Computed values

substitutional point defect Br_N in an unsupported h-BN monolayer was studied in dielectric-dependent range-separated hybrid r²SCAN (remark: such values missed their lab check), where its (+2/+1) thermodynamic transition level above the valence band edge equals 0.79 eV, its vacuum-aligned ε(+2/+1) equals -7.06 eV, its (+1/0) thermodynamic transition level above the valence band edge equals 1.46 eV, its vacuum-aligned ε(+1/0) equals -6.38 eV, its acceptor ionization energy (0/-1) equals 6.62 eV and its vacuum-aligned ε(0/-1) equals -1.23 eV.